Simulation summary

DFT-r2SCAN run on LuAgI4 (P2/c), (011) surface finished: surface energy γ = 0.1 J/m2
DFT-HSE06 run on Ga2P2HCl (P21/m) finished: theoretical E_gap = 2.3 eV
DFT (LDA) run on TiHf8ScN12 (No. 12), (132) face finished: surface energy γ = 1.5 J/m2
RPBE run on GaZn4Ni4LiGe2 (No. 74) (remark: +1.03 eV and +0.93 eV on other faces) finished: RPBE ΔΔE_ads (O − CO) = 0.80 eV
r2SCAN+U+rVV10 run on ReMoCsO7 (No. 36), (130) face finished: surface energy γ = 0.4 J/m2
DFT-HSE06 run on W16Zr7SbO64 (No. 146) finished: theoretical E_gap = 3.2 eV
r2SCAN+rVV10 run on NH4TlGe2Cl6 (No. 7) finished: average volume per atom = 21 Å³ per atom
HSEsol run on AlZn2CsTe4 (No. 20) finished: ΔEf = -0.7 eV/atom
DD-r2SCANH with spin-orbit coupling run on W2Sb2O11 (No. 155) finished: theoretical E_gap = 6.2 eV
DFT-r2SCAN run on TaW3Ir4 (Pmm2) finished: magnetic moment = 0.0 μ_B/atom
DFT-r2SCAN run on Al4Mg3Ba4O12 (No. 139) finished: average volume per atom = 21 Å³ per atom
DFT-r2SCAN run on GaTa (No. 63) finished: ΔEf = -0.3 eV/atom
TDDFT on the F centre (PBE0, in an embedded cluster) run on MgLiRb3Cl6 (No. 167) finished: TDDFT ⟨E_abs⟩ of the F center = 2.94 eV, position of the lowest-energy component of the F-center band from time-dependent DFT = 2.81 eV, TD-DFT splitting of the F-centre absorption band = 0.22 eV
r2SCAN+rVV10 run on FeNiBiSbS2 (No. 4), (001) face finished: E_vac − EF = 4.7 eV
DFT-r2SCAN run on LuHO (No. 216) finished: D_calc = 9.38 g/cm^3, formation energy ΔEcp relative to the most competing phases = -21 meV/atom, atomisation energy per atom = 5.64 eV/atom
r2SCAN+rVV10 run on CsSc12Ga6Te12 (P-62m) finished: D_calc = 4.95 g/cm^3, formation energy ΔEcp relative to the most competing phases = 44 meV/atom, atomisation energy per atom = 4.39 eV/atom, total DOS at the Fermi energy = 0.39 per eV per atom
the study of doping limits (r2SCAN, against HSE06's band edges) run on Mg3Y2N4 (No. 194) finished: lowest Fermi level attainable by p-type doping, referenced to the VBM = 0.66 eV, n-type doping limit below the CBM = -0.36 eV, max(n-type doping limit below CBM, p-type doping limit above VBM) = 0.66 eV
r2SCAN+rVV10 run on ThMn2 (P6/mmm) finished: ΔEf = 0.1 eV/atom
DFT-r2SCAN run on Zr12Mg3O2 (No. 165) finished: magnetic moment = 0.0 μ_B/atom
DFT-HSE06 run on Li2Si4O9 (No. 2) finished: theoretical E_gap = 7.0 eV
RPBE run on Ca2Pt2O7 (Fd-3m), (111) surface finished: chlorine adsorption energy calculated with the RPBE functional = -0.38 eV
DFT-r2SCAN run on In4HgGe4Si5As6 (No. 9) finished: ΔEf = -0.1 eV/atom
DFT-r2SCAN run on Al3Ga32CdN36 (No. 156) (remark: the magnetic order is undecided) finished: maximum local magnetic moment = 0.15 μB, volume magnetization μ0M = 0.01 T, absolute DOS spin polarization at EF = 70 %
DFT-r2SCAN run on AgNi4Lu (No. 216), (111) face finished: NH3 adsorption energy ΔE_ads in the molecular state from r2SCAN = -0.60 eV